DFT results

| Crystal | Symmetry | Theory | Remark | Mixing energy relative to Na2PdAs2 and Na2PtAs2 in the Cmcm structure [meV/atom] |
|---|---|---|---|---|
| Na4PdPtAs4 | C2/m | DFT-PBEsol | doubtful: it includes the strain energy of another functional's geometry | 3.436 |